optB88-vdW//r²SCAN+rVV10 run on bare Cu(111), reaction Cu(hfac)2 → Cu(hfac)* + hfac* (Cu(hfac)2 = bis(hexafluoroacetylacetonato)copper), 1.48 nm² cell (remark: not checked against measurements) finished: ΔE, separated reactants → adsorbed products, annealed surface = -2.03 eV
PBE0-D3(BJ)/SMD//B3LYP-D4 with 12 explicit outer waters run on deprotonation of [WO(O2)2(H2O)2] to [WO(O2)2(OH)(H2O)]⁻ and H⁺ in aqueous solution, ligand, in any protonation state: peroxide (remark: the same calculation in ωB97M-V/SMD missed its lab check; the method's mean absolute error on like measurements is 2.2 log units) finished: negative base-10 logarithm of the acid dissociation constant at 25 °C = 0.1
LAK on r²SCAN geometries run on amorphous gallium zinc oxide with an atomic Ga:Zn ratio of 1:1, H atom (neighbours Ga at 1.62 Å (which has 3 O), Zn at 1.93 Å (3 O); nearest O at 2.77 and 2.92 Å) at an O vacancy holding one H (charge 0; as H on metal; the missing O was bonded to 2 Ga and 1 Zn; nearest metals Zn at 1.8 Å, Ga at 1.9 Å, Ga at 2.1 Å, Zn at 3.4 Å and Ga at 3.5 Å) (remark: not checked against measurements; a learned potential made the glass; this form is never the stable one in HSE06) finished: isotropic hyperfine constant A_iso of ¹H = 65.8 MHz, principal value of A(¹H) with the smallest magnitude = 57.8 MHz, second-strongest principal hyperfine coupling to the hydrogen-1 nucleus = 60.0 MHz, largest-magnitude principal value of the ¹H hyperfine tensor = 79.6 MHz
r2SCAN run on O vacancy near the interface of a SiO2 layer on top of Si3N4, a-SiO2 side, 1.4 Å from interface 2, site with 2 Si nearest neighbors (remark: one site in one model; shallow levels aren't counted; the defect moves or rebonds away from this site) finished: only stable charge state within the gap of amorphous Si3N4 = 0.00 e
r²SCAN+rVV10 run on antipolar orthorhombic Pbca ZrO2 with cation fractions of 6.25% gadolinium and 6.25% niobium, zero external stress, random alloy modelled by one Zr28Gd2Nb2O64 SQS finished: ECN(O) = 3.4, mean bond length at O sites = 2.145 Å
PBE0-D3(BJ)//ωB97X-D3(BJ) run on gas-phase dissociative ionization e⁻ + SeCl(NMe2) → SeCl + NMe2⁺ + 2 e⁻ (remark: not checked against measurements; a ground state's spin is unsure; the ion is taken intact, though it has a lower isomer) finished: thermochemical threshold at 0 K = 10.96 eV
PBEsol + SOC + Landauer transport run on bcc Ta(110) / Al-terminated θ-CuAl2(110) junction, bottom-up sequence, lattice matching 10:4 (surface cells), largest strain 1.4%, in-plane rotation of close-packed rows 3° per successive crystal (remark: the same calculation in r2SCAN missed its lab check on sharp joins of pure metals; an idealized interface; may not be converged; a lower structure may exist) finished: areal resistance = 1.17 fΩ m², average probability that an electron coming from the lower Ta is reflected = 71.2 %, mean electron reflection probability for incidence from the upper CuAl2 = 45.4 %, Landauer conductance per unit area = 0.4975 ×10¹⁵ S/m²
PBEsol run on δ-TaN, geometry optimized at the r²SCAN level (remark: the lattice has imaginary phonons at 295 K in one or more functionals) finished: areal ballistic conductance for transport normal to the (001) plane = 1.48 ×10¹⁵ S/m², areal ballistic conductance for transport normal to the (110) plane = 1.65 ×10¹⁵ S/m², areal ballistic conductance for transport normal to the (111) plane = 1.69 ×10¹⁵ S/m²
RPBE//rev-vdW-DF2 run on reaction MoH* + H* → Mo* + H2* on Si-terminated tetragonal MoSi2(112) (remark: probably too high; only an estimate, as no saddle converged) finished: activation barrier from reactants adsorbed at infinite separation = 0.85 eV
r²SCAN ΔSCF run on amorphous indium gallium oxide with an atomic In:Ga ratio of 1:1, Ga atom (with a share of the trapped electrons; neighbours O at 1.90, 1.90, 2.02 and 2.18 Å; nearest metal In at 2.65 Å; 1.71 Å from the defect) at an O vacancy holding one H (charge -1; as H on metal; the missing O was bonded to 1 In and 2 Ga; nearest metals In at 1.5 Å, Ga at 1.7 Å, Ga at 2.7 Å, Ga at 3.5 Å and In at 3.7 Å) (remark: not checked against measurements; a learned potential made the glass; metals trap two of the electrons, and in HSE06 such forms are almost never as stable as charge +1; without the cell's charged background, about 0.2 eV higher per unit of positive charge) finished: Ga 2p BE shift vs. mean Ga BE of the defect-free film = -0.33 eV
HSE06 run on O-site F in amorphous Ga-Zn mixed oxide ([Ga]:[Zn] = 1:2), where the host O had one 1.92 Å bond to Ga and three bonds to Zn of 1.96, 1.99 and 2.09 Å (remark: a learned potential made the glass; not checked against measurements; one site in one model; the ion has left its site, so it's more like an interstitial near a neutral vacancy; includes a lasting rearrangement of the glass) finished: trap depth Ec − Et (−/+) = -0.10 eV
r²SCAN+rVV10 run on Ta(110) with one in four surface atoms substituted by W (remark: the added element's arrangement is assumed) finished: vacuum work function = 4.92 eV
rev-vdW-DF2 run on SiH2I2 adsorbed on Ru(0001), with a quarter layer of O in hcp hollows (2×2), coverage 0.99 per nm², intact (remark: not checked against measurements; at best metastable, as a reacted form is lower in r2SCAN+rVV10) finished: E_slab+ads − E_slab − E_ads,free = -1.20 eV
PBEsol run on Rh substituting for Al at the asymmetric 52.2° grain boundary (3 -4 0)/(2 -11 10) (Σ75) in CsCl-type RhAl, lowest arrangement found, 6.01 antisite atoms per nm² (remark: not checked against measurements; a lower structure may exist) finished: segregation energy averaged over the antisite atoms (from a substitutional site in bulk RhAl, negative = favourable) = -0.81 eV
transition-state theory on HSE06-D3(BJ)//r²SCAN+rVV10 run on amorphous HfO2 with 6.7 OH per nm², reaction O-H* + Hf(NMe2)4 → O-Hf(NMe2)3* + HNMe2 (Hf(NMe2)4 = tetrakis(dimethylamido)hafnium) at a full inhibitor layer of (dimethylamino)trimethylsilane (bound by SiMe3(NMe2) + H* → SiC3H9* + C2H7N; 2.5 per nm²), less one molecule per cell,, 1.19 nm² cell, gas at 10 Pa (remark: not checked against measurements; from a constrained structure, not a true saddle; one patch of a glass that a learned potential made; with estimated vibrations) finished: log10 of the net turnover frequency in s⁻¹ at 150 °C, neglecting competing reactions = 4.1, log10 of the net turnover frequency in s⁻¹ at 250 °C, neglecting competing reactions = 4.1, log10 of the net turnover frequency in s⁻¹ at 350 °C, neglecting competing reactions = 3.5
PBE0-D3(BJ)//ωB97X-D3(BJ) run on gas-phase dissociative ionization e⁻ + SnMe3(OAc) → SnMe3⁺ + OAc + 2 e⁻ (remark: not checked against measurements) finished: thermochemical threshold at 0 K = 10.22 eV
transition-state theory on optB88-vdW//r²SCAN+rVV10 run on bare C54 TiSi2(001) surface, reaction Ru(cymene)(chd) → Ru(chd)* + cymene* (Ru(cymene)(chd) = (1,3-cyclohexadiene)(p-cymene)ruthenium), at a gas pressure of 10 Pa, in a 1.57 nm² simulation cell (remark: r2SCAN+rVV10 missed its lab check on sticking probabilities; a higher saddle may lie on the way; a lower path may exist; its electronic state is in doubt; other bonds change too; the adsorbed molecule has a nearly broken bond; the saddle covers only part of the step; the saddle may be that of another motion; the slab has a lower form; with estimated vibrations) finished: log10 of the forward rate constant from the adsorbed state (s⁻¹) at 250 °C = 6.4
r²SCAN+rVV10 run on AlN, layered hexagonal, buckling suppressed by constraint, In dopant on 4.17% of cation sites, zero external stress, random alloy modelled by one Al46In2N48 SQS (remark: not checked against measurements) finished: E − Ewz = 246.5 meV per formula unit
r²SCAN+rVV10 run on α-AlF3(01-12) at its fivefold site, reaction Al(C2H5)* + 2 F* → Al vacancy + AlF2(C2H5)(g) at a top Al atom (originally bonded to 5 F), 1.92 nm² cell (remark: not checked against measurements; a state may be metastable) finished: ΔE_des of the etch product = 4.94 eV
r²SCAN+rVV10 run on one In atom on free-standing monolayer 1H-MoS2 with one S vacancy in the upper face (remark: this method missed its lab check) finished: E_ads at the most favorable site, referenced to the isolated atom, positive for binding = 2.63 eV, energy at the top of the pass-through barrier, relative to the atom far from the sheet = 4.06 eV, formation energy at the most stable site, referenced to bulk In = 0.02 eV, energy relative to bulk In at the transition state for passing through = 6.70 eV, energy at the global minimum site vs. adatom on the pristine sheet = -1.23 eV, ETS for penetration vs. adatom on the pristine sheet = 5.46 eV
B2GP-PLYP-D3(BJ)//ωB97X-D3(BJ) run on dissociative attachment of a free electron to ZrCl(NH2)2 (gas phase, products Zr(NH2)2⁻ and Cl) (remark: not checked against measurements; spin-contaminated) finished: thermochemical threshold at 0 K = 5.05 eV
transition-state theory on optB88-vdW//r²SCAN+rVV10 run on bare TiN(100), MoO2Cl2 adsorbed on a full inhibitor layer of ethanol (bound by EtOH → C2H5O* + ½ H2; 6.7 per nm²), 1.78 nm² cell (remark: not checked against measurements; its electronic state is in doubt; the adsorbed precursor is ionized, so this holds only at about one per cell; with estimated vibrations) finished: activation energy for molecular desorption from the Arrhenius equation at 400 °C = 0.59 eV, log10 of the molecular desorption rate constant in s⁻¹ at 250 °C = 10.7, log10 of the molecular desorption rate constant in s⁻¹ at 400 °C = 12.0, log10 of the molecular desorption rate constant in s⁻¹ at 550 °C = 12.8
ωB97M-V/SMD//B3LYP-D4 run on first transition state in the aqueous cleavage of the Si-Ge bond of Si(GeH3)(OH)2-GeH3 (a cluster model of SiGe) by OH⁻ with N(CH3)4⁺, 3 further explicit waters, etchant at 1 mol/L, its parts already together, associative path; at this point: Si-O forms finished: Si-Ge WBO (bond to leaving group) = 0.85, IAO charge on the central Si atom = 1.19 e, IAO charge on the leaving Ge = 0.10 e, Wiberg bond index of the forming Si–O bond = 0.17
PBEsol (partly with r²SCAN force constants) + T-matrix and Boltzmann transport run on α-Al2O3 (No. 167), Sb dopant on an Al site, charge state -2, off-center Sb, free-carrier scattering neglected, defect concentration 1×10²⁰ cm⁻³ (remark: the same calculation in r2SCAN missed its lab check on dopants that give free carriers; the defect's scattering is probably a little low; the change in the bonds probably reaches beyond the atoms calculated) finished: average inverse relaxation time for phonon-defect scattering at 2 THz = 4.7 ns⁻¹, average inverse relaxation time for phonon-defect scattering at 3 THz = 62 ns⁻¹, average inverse relaxation time for phonon-defect scattering at 4 THz = 520 ns⁻¹, average inverse relaxation time for phonon-defect scattering at 6 THz = 280 ns⁻¹, average inverse relaxation time for phonon-defect scattering at 8 THz = 240 ns⁻¹, average inverse relaxation time for phonon-defect scattering at 12 THz = 280 ns⁻¹